N dangling bond (backed by two Si) near the interface of Si<sub>3</sub>N<sub>4</sub> on the polar faces of Al<sub>0.25</sub>Ga<sub>0.75</sub>N, 4.8 Å into the amorphous Si3N4 from interface 2, the N face, (000-1), of Al0.25Ga0.75N against Si3N4, total charge 0, reaction: N-H → bare N + H on a nearby anion; HSE (remark: one path at one site in one model; not checked against measurements); energy of the initial state relative to the neutral passivated site alone 0.26 eV; energy of the transition state relative to the neutral passivated site alone 0.45 eV; energy of the final state relative to the neutral passivated site alone 0.07 eV
gaseous SiH(NCO), name: hydrido(isocyanato)silicon; binary-encounter-Bethe (BEB) theory on G0W0 levels//ωB97X-D3(BJ) (remark: not checked against measurements); ionization rate constant K<sub>iz</sub> for Maxwellian electrons at T<sub>e</sub> = 2 eV 2.8e-16 m³/s; ionization rate constant K<sub>iz</sub> for Maxwellian electrons at T<sub>e</sub> = 3 eV 2e-15 m³/s; ionization rate constant K<sub>iz</sub> for Maxwellian electrons at T<sub>e</sub> = 5 eV 1.2e-14 m³/s; ionization rate constant K<sub>iz</sub> for Maxwellian electrons at T<sub>e</sub> = 10 eV 6e-14 m³/s
isolated W adatom on strained Rh(111) (in-plane ε<sub>xx</sub> = ε<sub>yy</sub> = −3%); r²SCAN+rVV10 (remark: this method missed its lab check on metal adatoms; the slab's magnetism may be an artefact); adsorption energy relative to the free atom (negative = bound) -6.066 eV
aqueous Y-O scission with H<sub>2</sub>O<sub>2</sub> as the etching species (no O-O cleavage, YF<sub>2</sub>(H<sub>2</sub>O)-OY(OH)<sub>2</sub>(H<sub>2</sub>O) cluster for Y<sub>2</sub>O<sub>3</sub>), 3 additional explicit waters, etchant concentration 1 mol/L, via initial coordination of the entering group to the metal; ωB97M-V/SMD//B3LYP-D4 (remark: this method missed its lab check; includes the metal's uptake of water; the metal may hold too few waters; forms with a further bridge, which can be much lower, were left out); electronic energy of the first transition state (Y-O bond formation) relative to the separated reactants -146.2 kJ/mol; electronic energy of the 1st intermediate (target bond intact, non-water ligand added to the metal) minus the sum of the electronic energies of the isolated reactants -156.4 kJ/mol; ΔE(TS2, H transfer) relative to separated reactants -150.8 kJ/mol; electronic energy of the second reaction intermediate referenced to the free reactants (before bond cleavage, metal bearing a new non-water ligand) -162.2 kJ/mol; ΔE(TS3, H transfer) relative to isolated reactants -159.1 kJ/mol
isolated Al adatom on Re(0001); transition-state theory on r²SCAN+rVV10 (remark: this method missed its lab check on barriers); adatom hop rate per path along the easy diffusion direction at 25 °C 2.2e+08 s⁻¹; adatom hop rate per path along the easy diffusion direction at 100 °C 1.6e+09 s⁻¹; adatom hop rate per path along the easy diffusion direction at 250 °C 1.5e+10 s⁻¹; adatom hop rate per path along the easy diffusion direction at 400 °C 5.3e+10 s⁻¹
amorphous In-Ga-Zn-O (In:Ga:Zn = 3:2:1), O atom (bonded to 2 In, 1 Ga and 1 Zn; 3.15 Å from the defect) at an O vacancy holding one H (charge +1; as H on metal; the missing O was bonded to 2 In and 1 Ga; nearest metals Ga at 1.8 Å, In at 2.2 Å, In at 2.3 Å, In at 3.6 Å and Ga at 3.7 Å); r²SCAN (remark: not checked against measurements; a learned potential made the glass; without the cell's charged background, about 0.2 eV higher per unit of positive charge; with the core hole its sign may differ); initial-state oxygen 1s core-electron binding energy minus its mean value in the film without defects 0.23 eV; initial-state O 1s core-level shift (CLS) from the same atom's binding energy in the pristine structure 0.11 eV
amorphous InGaZnO<sub>4</sub> surface carrying 6.9 × 10¹⁴ OH/cm², band of the Ga-O stretch of OH bonded to Ga (the lower in wavenumber of 2 such; one mode per cell) at the reacting site before the step O-H* + O-AlMe2* → (O)2AlMe* + CH4 (earlier: AlMe3 monomer binds at O-H and loses Me as CH4), slab model with a cell area of 1.2 nm²; rev-vdW-DF2 (remark: such values missed their lab check in r2SCAN+rVV10; one small patch, and a learned potential made the glass); harmonic vibrational frequency 584 cm-1
Si-centred dangling bond with mixed Si₂Ge back-bonding in HfO<sub>2</sub>/SiO<sub>2</sub>/Si<sub>0.75</sub>Ge<sub>0.25</sub>(001) strained to Si, 0.4 Å into the Si0.75Ge0.25 from interface 1, the upper (001) face of Si0.75Ge0.25 against SiO2, total charge 0, reaction: Si• + HCl → Si-Cl + H; r²SCAN + harmonic transition-state theory (remark: one path at one site in one model; the released atom ends up bonded, not free; an end point may not be fully relaxed; only H's modes are counted, with one too many at the saddle; no tunnelling; not checked against measurements); H/D KIE for the forward step at 125 °C 2.4; H/D KIE for the forward step at 400 °C 1.6
Ni [Fm-3m], (11 -1 1) surface, unreconstructed, vicinal to (100); RPBE on rescaled PBEsol geometries (remark: not checked against measurements); vacuum work function 4.63 eV
trimolybdenum silicide [Pm-3n, No. 223], sodium interstitial defect (Na<sub>i</sub>); r²SCAN (remark: not checked against measurements); dissolution energy of Na, referenced to bulk Na 9.62 eV
α-cristobalite SiO2(101) with 4.9 single silanols per nm², band of the twist of CH2 bonded to two C (mixed with the rock of CH3 bonded to C; one mode per cell) at the reacting site before the step O-Ru(EtCp)* + N2H4 → O-Ru(NHNH2)* + EtCpH (earlier: Ru(EtCp)(dmpd) binds at O-H and loses dmpd as Hdmpd; dmpd = 2,4-dimethylpentadienyl), 1.6 nm² cell; rev-vdW-DF2 (remark: such values missed their lab check in r2SCAN+rVV10); harmonic vibrational frequency 1242 cm-1
a parallel bilayer of CdI2-type ZnCl2 on HfS2 sliding from AbC AbC to AbC BcA stacking, sites lettered from the bottom, anions in capitals, strained to a common lattice; r²SCAN+rVV10 (remark: not checked against measurements; the shear stress is rough); peak sliding shear stress from the AbC AbC stacking configuration 299 MPa